Simulation summary

Compound & System & Functional & Remark & Core-level Ru 3d5/2 binding energy (from the Fermi level, calibrated to one measured line) [eV] & Core-level Ru 3d5/2 binding-energy shift (relative to the substrate's own line) [eV] & Initial-state part of the Ru 3d5/2 shift (relative to the substrate's own line) [eV] & Final-state (screening) part of the Ru 3d5/2 shift (relative to the substrate's own line) [eV] \\
\hline
Ru(0001)-p(2×2)-O (θ = 1/4, hcp sites) & surface Ru atom (bonded to 9 Ru, and to O of the adsorbate; 1.2 Å below the adsorbate-free surface's top heavy atom) beside intact adsorbed Si(nPr)(OMe)3, adsorbed at an areal density of 0.57/nm² & r2SCAN ΔSCF on r2SCAN+rVV10 geometries & its lab check passed, but had no case like this & 279.62 & -0.37 & -0.31 & -0.06 \\